Computed values

1. Ca<sub>3</sub>W<sub>2</sub>N<sub>6</sub> (space group I4/mmm, #139), -2.4% equibiaxial strain in (001): PBEsol (remark: without LO-TO splitting) ω<sub>max</sub>(Γ) 903 cm⁻¹